First-principles data

1. diamond (C), Hg(C), charge +1, spin 3/2, about Td symmetry: PBEsol on HSE06 geometries total spin-up minus spin-down population of the C atoms 2.61 electrons, total spin-up minus spin-down population of the Hg atoms 0.39 electrons
2. 4H-SiC, Re(Si), 4H polytype, charge +1, spin 1, on the quasi-cubic site of Si, about C3v symmetry: r²SCAN on HSE06 geometries total spin-up minus spin-down population of the C atoms 0.30 electrons, total spin-up minus spin-down population of the Re atoms 1.37 electrons, total spin-up minus spin-down population of the Si atoms 0.33 electrons
3. monoclinic HfO₂, (C(O) + Ti(Hf)) complex, charge +1, spin 1/2, on the O site with 3 Hf at a mean 2.08 Å, about C1 symmetry: hybrid DFT (HSE06) (remark: this charge is never the stable one) total spin-up minus spin-down population of the C atoms 0.61 electrons, total spin-up minus spin-down population of the Hf atoms 0.05 electrons, total spin-up minus spin-down population of the O atoms 0.24 electrons, total spin-up minus spin-down population of the Ti atoms 0.09 electrons